First-principles data

We ran HSE06 ΔSCF on r2SCAN+rVV10 geometries on an N atom (in C4H12N2Si; bonded to 2 C and Si; accepting an H bond from N; one of 2 alike) of the adsorbed product of the step N-SiH(NMe2)2* + H → N-Si(NMe2)2* + H2 (earlier: SiH(NMe2)3 binds at N-H and loses NMe2 as HNMe2) on β-Si3N4(0001) with 6.0 NH2 and 6.0 NH per nm² (coverage 0.67 per nm²) (remark: its lab check passed, but had no case like this; the product may have lower forms) and found that its N 1s core-level binding energy (CLBE, from the surface's pre-adsorption vacuum level, aligned to one measured peak) is 402.71 eV and its N 1s CLS relative to the substrate component is 2.28 eV.
When an N atom (bonded to H and 2 C; donating an H bond to O) of intact adsorbed pyrrole on hydroxylated (-111) surface of monoclinic ZrO₂ with 4.5 bridging OH groups per nm² (coverage = 0.75/nm2) is calculated with r2SCAN ΔSCF on r2SCAN+rVV10 geometries (remark: its lab check passed, but had no case like this), the N 1s core-level binding energy (CLBE, from the surface's pre-adsorption vacuum level, aligned to one measured peak) is 404.79 eV.
We ran PBEsol ΔSCF on r2SCAN+rVV10 geometries on an N atom (in C4H12N2Ti; bonded to 2 C and Ti) of the adsorbed product of the step Ti(NMe2)3* → Ti(NMe2)2* + NMe2* (earlier: Ti(NMe2)4 dissociates at its bond to NMe2) on pristine W(110) (coverage = 0.88/nm2) (remark: its lab check passed, but had no case like this; the product may have lower forms; the hole is probably overscreened in this small cell) and found that its N 1s binding energy (referenced to the Fermi level, calibrated to one measured line) is 397.93 eV.
When a surface N atom (bonded to 5 Ti, and to Si of the adsorbate; 0.3 Å above the adsorbate-free surface's top heavy atom) beside the adsorbed product of the step SiMe3(NHSiMe3) → SiMe3* + NHSiMe3* on clean TiN(100) (coverage = 0.86/nm2) is calculated with RPBE ΔSCF on r2SCAN+rVV10 geometries (remark: its lab check passed, but had no case like this; the program warned about the relaxation's electronic state; the product may have lower forms), the N 1s binding energy (referenced to the Fermi level, calibrated to one measured line) is 397.56 eV and the N 1s CLS relative to the substrate component is 0.34 eV.
We ran r2SCAN ΔSCF on r2SCAN+rVV10 geometries on an N atom (bonded to 2 C and Al; one of 2 alike) of intact adsorbed Al(NMe2)3 on Si(100)-(2×1), with one OH and one H on each dimer, and every OH on the same side of the row (coverage 0.85 per nm²) (remark: its lab check passed, but had no case like this; the surface is metastable, as it has a lower form; at best metastable, as a reacted form is lower) and found that its N 1s core-level binding energy (CLBE, from the surface's pre-adsorption vacuum level, aligned to one measured peak) is 401.69 eV.
When an N atom (in C2H6N; bonded to 2 C, and to Al of the surface) of the adsorbed product of the step Ti(NMe2)4 → Ti(NMe2)3* + NMe2* on clean AlN(10-10) (coverage = 1.08/nm2) is calculated with PBEsol ΔSCF on r2SCAN+rVV10 geometries (remark: its lab check passed, but had no case like this; the product may have lower forms), the N 1s core-level binding energy (CLBE, from the surface's pre-adsorption vacuum level, aligned to one measured peak) is 402.71 eV and the N 1s CLS relative to the substrate component is 1.36 eV.
When an N atom (in a molecule with no bond to the surface; bonded to N and 2 C; accepting an H bond from O) of intact adsorbed Me2NNH2 on hydroxylated α-cristobalite SiO₂(101) (single silanols, 4.9 OH/nm²) (coverage = 0.61/nm2) is calculated with r2SCAN ΔSCF on r2SCAN+rVV10 geometries (remark: its lab check passed, but had no case like this), the N 1s core-level binding energy (CLBE, from the surface's pre-adsorption vacuum level, aligned to one measured peak) is 406.55 eV.
We ran r2SCAN ΔSCF on r2SCAN+rVV10 geometries on an N atom (bonded to 2 C and Zr) of intact adsorbed Zr(NEtMe)4 on bare Mo(110) (coverage 0.65 per nm²) (remark: its lab check passed, but had no case like this; the hole is probably overscreened in this small cell; a charge-transfer final state, so the main line may lie higher) and found that its N 1s binding energy (referenced to the Fermi level, calibrated to one measured line) is 398.03 eV.